Simulation summary

PBEsol ΔSCF on HSE06 geometries run on fully strained Si0.5Ge0.5 epilayer on (001)-oriented silicon, Ge atom (bonded to 3 Si at 2.39 to 2.48 Å; 2.0 Å from the defect's centre; 7.8 Å into the Si0.5Ge0.5 from the other interface) at a Si vacancy (charge -2; 7.7 Å into the Si0.5Ge0.5 from the interface) in a stack (remark: atoms' shifts narrowly missed their lab check; one small model of the interface; not converged with the cell's size) finished: XPS binding-energy shift of Ge 2p from the same atom's defect-free value = -0.88 eV, initial-state term of ΔE_B(Ge 2p) relative to the same atom in the defect-free model = -0.67 eV, contribution of final-state screening to the germanium 2p XPS shift compared with the same atom without the defect = -0.21 eV